Crystal, Space group, System, Functional, Remark, Result
ion-pair production in the gas phase (e + GeBr2I2 → GeBr2I⁺ + I⁻ + e), -, -, B2GP-PLYP-D3(BJ)//ωB97X-D3(BJ), not checked against measurements, 0 K thermochemical threshold energy 7.36 eV
gaseous AsF2Cl, -, name: chlorodifluoroarsine, ωB97M-V//ωB97X-D3(BJ), not checked against measurements, IE_ad 11.46 eV; adiabatic electron affinity 1.24 eV; negative-ion vertical detachment energy 3.51 eV
tetragonal niobium trialuminide (Al3Nb), "I4/mmm, #139", "nitrogen interstitial (N(i)), D022 structure", DFT (r2SCAN), -, relaxation volume in a 256-site supercell 6.2 Å3; minimum interatomic distance between the defect atom and Al 1.96 angstrom; Bader charge of the N defect atom -2.76 e
regular O atom (as a self-trapping site) near the interface of amorphous HfO2 on amorphous In3GaZn2O8, -, "5.3 Å into the amorphous HfO2 from interface 2, at a site bonded to 2 Hf", hybrid DFT (HSE06), one site in one model; the glass itself may hold the carrier; the carrier is trapped on other atoms nearby; this method missed its lab check; includes rebonding, "vertical charge transition level above the VBM of amorphous In3GaZn2O8 (charge +1 → 0) 2.26 eV; energy gained by relaxing the defect in charge state 0 from the geometry of charge state +1 1.57 eV; offset ΔQ of the potential energy minima in the configuration coordinate diagram, +1/0 6.7 amu^½ Å"
amorphous AlOF, -, "reaction AlCl3* → Al vacancy + AlCl3(g) at a top Al atom (originally bonded to 4 F and 2 O), in a rebuilt form of the surface, 1.39 nm² cell", rev-vdW-DF2//r2SCAN+rVV10, not checked against measurements; a state may be metastable; one site of one small amorphous model, desorption energy (E_des) of the etch product 3.89 eV
wurtzite AlN, P63mc, "Er on Al's site, with chemical potentials relative to the elements of 0 eV for Er and 0 eV for Al", r2SCAN with HSE06 band edges + a polaron self-interaction correction, not converged with the cell's size; the guest's 4f shell is frozen; not checked against measurements, defect formation energy of the +1 charge state for E_F at the valence band edge 0.86 eV
gaseous SiMe3(iPr)⁺, -, "doublet, cation of: isopropyltrimethylsilane", ωB97X-D3(BJ), -, shortest Si–C bond length (central atom to ligand) 1.842 angstrom; largest Si–C separation between centre and ligand 2.226 angstrom; minimum C-Si-C angle 101 degrees; largest ∠C–Si–C 116 degrees
clean Si-Co-Si trilayer-terminated CoSi2(111), -, "C atom (bonded to 2 O and C, and to Si of the surface) of intact adsorbed CF3COOH, coverage 0.91 per nm²", PBEsol ΔSCF on r2SCAN+rVV10 geometries, "its lab check passed, but had no case like this; at best metastable, as a reacted form is lower", "C 1s binding energy (referenced to the Fermi level, calibrated to one measured line) 287.26 eV"
"model SiOCH: methylated a-SiO2, 2.8 Si-CH3 nm⁻², 1.4 OH nm⁻²", -, "reaction [CH2O3S]H* + RuO4 → [CH2O3S]ORuO2(OH)* at a full inhibitor layer of methanesulfonic acid (bound by MeSO3H + OH* → CH3SO3* + H2O; 0.7 per nm²), 1.45 nm² cell", HSE06-D3(BJ)//r2SCAN+rVV10, not checked against measurements; one patch of a glass that a learned potential made; the slab may have a lower form, reaction energy from the separated reactants to the adsorbed products -1.65 eV
Ti–N bond cleavage in Ti(OH)3-NH2 (a cluster model of an oxidized titanium nitride surface) by H3PO4 in aqueous solution, -, "3 further explicit waters, etchant at 1 mol/L, an alternative to the lowest path found, a path on which the metal first binds the new group", ωB97M-V/C-PCM//B3LYP-D4, "this method missed its lab check; the metal has fewer neighbors than in many solids, so may react far more easily than its film; the metal may hold too few waters; ωB97M-V's barriers on metals are below measured ones", activation free energy at 25 °C (largest rise from the reactants or any earlier minimum) 49.6 kJ mol⁻¹
clean W(110) vs. a-Si3N4 bearing 4.3 NH2/nm² and 4.3 NH/nm², -, "initial uptake of (tert-butylimido)tris(dimethylamido)tantalum after the inhibitor aniline (100 Pa; a layer with a one-molecule gap in each cell wherever it stays), precursor at 10 Pa", transition-state theory on optB88-vdW//r2SCAN+rVV10 (no better than guessing on published processes), "r2SCAN+rVV10 missed its lab check on sticking probabilities; first steps on ideal surfaces, not a film's selectivity; one patch of a glass that a learned potential made; the limits are for a further step that takes 1 s or no time; the slab has a lower form; this approach missed its lab check on selectivity; uptake on W(110) may be too high", "lower bound on log10 of the ratio of uptake rates, W(110) to Si3N4, at 250 °C -2.7; lower bound on log10 of the ratio of uptake rates, W(110) to Si3N4, at 350 °C -4.7; upper limit of log10(R_W(110)/R_Si3N4) for uptake at 250 °C 0.8; upper limit of log10(R_W(110)/R_Si3N4) for uptake at 350 °C 1.9"
hexagonal carborundum (SiC), "P6_3mc, #186", deformation-type intrinsic stacking fault (I2) on (0001), HSE06 on r2SCAN geometries, -, "electron potential-energy step across the fault, towards the cation face -0.255 eV"
interstitial O in amorphous Ga2O3, -, "at a site where it rests at charge 0 as a peroxide ion, with O bonded to Ga at 1.97 Å, Ga at 2.01 Å, and O bonded to Ga at 1.88 Å, Ga at 2.12 Å", DD-PBE0, "a learned potential made the glass; not checked against measurements, and a related check on crystals missed; a single hole may be bound too weakly; one site in one model", (0/-1) acceptor level below the conduction band 1.89 eV; (-1/-2) double acceptor level below the conduction band 2.88 eV; (0/-1) acceptor level above the valence band 3.09 eV; (-1/-2) double acceptor level above the valence band 2.10 eV
aqueous cleavage of the Si-B bond of Si(OH)3-BH3⁻ (a cluster model of boron-doped silicon) by OH⁻, -, "3 further explicit waters, etchant at 1 mol/L, dissociative path", r2SCAN-D4/SMD//B3LYP-D4, this method missed its lab check; the change with temperature is unreliable; continuum solvation is poor at so high a charge, log10 of the reaction rate per bond in 1/s from the Eyring equation at 80 °C with 1 M etchant -4.6
cubic boron nitride (BN), "F-43m, #216", "hydrogen interstitial (H(i)), charge +1, Cs symmetry, local vibrational mode: the 2nd highest of 2, a bend or wag of H across its bond to N", PBEsol at r2SCAN's lattice, -, harmonic frequency 1601 1/cm
cubic columbium (Nb), "Im-3m, #229", "one hydrogen atom captured by a single vacancy, H next to 5 Nb", DFT (r2SCAN), "rough, from a coarse k-mesh", relaxation volume -6.5 Å3
F-covered W(110) (0.9 F atoms per nm² on the terrace), -, "etch step *WOF3 + *F → WOF4(g) (the W is an adatom, and takes F from the terrace), 1.13 nm² cell", transition-state theory on rev-vdW-DF2//r2SCAN+rVV10, not checked against measurements; a higher saddle may lie on the way; the products lie above the transition state, "log10 of the rate constant of the barrier-crossing step at 25 °C, with k in s⁻¹ -1.6; log10 of the rate constant of the barrier-crossing step at 250 °C, with k in s⁻¹ 4.4; log10 of the rate constant of the barrier-crossing step at 600 °C, with k in s⁻¹ 7.6"
the reaction SiF2N(CH3)2* → N(CH3)2* + SiF2* on Co/Si-terminated CoSi(100), -, -, rev-vdW-DF2, this method missed its lab check, "E_TS − E_IS, with the adsorbed reactant as initial state 0.86 eV"
TaCl3⁺ formation from gas-phase TaCl4 (e⁻ + TaCl4 → TaCl3⁺ + Cl + 2e⁻), -, -, B2GP-PLYP-D3(BJ)//ωB97X-D3(BJ), not checked against measurements, 0 K thermochemical threshold energy 11.89 eV
non-crystalline In-Ga oxide of metal composition In:Ga = 3:1, -, "O atom (bonded to 3 Ga at 1.85 to 2.14 Å), defect-free, quenched sample 4", DFT (r2SCAN), such values missed their lab check; a learned potential made the glass, ¹⁷O quadrupolar coupling constant C_Q 3.96 MHz; asymmetry parameter of the nuclear quadrupole interaction 0.76
glassy InGaZnO4, -, "O atom (bonded to 1 In, 1 Ga and 1 Zn; 3.15 Å from the defect) at an O vacancy holding one H (charge +1; as H on metal; the missing O was bonded to 2 In and 2 Zn; nearest metals Zn at 1.9 Å, In at 2.0 Å, In at 2.4 Å, Zn at 2.5 Å and Zn at 3.8 Å)", DFT (r2SCAN), "not checked against measurements; a learned potential made the glass; without the cell's charged background, about 0.2 eV higher per unit of positive charge; with the core hole its sign may differ", O 1s XPS binding energy shift (initial-state approximation) referenced to the mean of all O sites in the defect-free film -0.55 eV; initial-state O 1s core-level shift (CLS) from the same atom's binding energy in the pristine structure 0.18 eV
cubic copper (Cu), "Fm-3m, #225", La_Cu at the (111) intrinsic stacking fault, PBEsol on r2SCAN geometries, not checked against measurements, segregation energy at the site closest to the fault plane (negative = bound) -0.134 eV
CaMgSi2O6 with an amorphous structure, -, "reaction Ca-O + H2O → Ca-OH + H-O of one molecule with one Ca-O bond, at one 2.27 Å bond picked as typical, with the attacked Ca bonded to 6 O, and the leaving O to 1 Si and 2 Ca at angles of 117° and 135° to the bond", r2SCAN+rVV10, a learned potential made the glass; other bonds change too, zero-point vibrational energy correction for the pre-reactive complex with respect to the separated molecule and glass 0.12 eV
bare (0001)-oriented ruthenium surface, -, "adsorbed product of the step BCl3 → BCl2* + Cl*, coverage 0.99 per nm²", r2SCAN on r2SCAN+rVV10 geometries, the product may have lower forms, post-adsorption work function φ 4.82 eV